Crystal & Symmetry & Method & Formation energy per oxygen atom in the random phase approximation [eV] \\
\hline
orthorhombic La3AlO6 & Cmc21 & derived from the RPA on formation and cohesion (on r²SCAN's orbitals) & -5.97 \\
Ba2MnO4 & I4/mmm & derived from the RPA on formation and cohesion (on r²SCAN's orbitals) & -4.58 \\
tetragonal LaAgTa2O7 & I-4m2 & derived from the RPA on formation and cohesion (on r²SCAN's orbitals) & -4.43 \\
orthorhombic AlSbO4 & Cmmm & derived from the RPA on formation and cohesion (on r²SCAN's orbitals) & -3.54 \\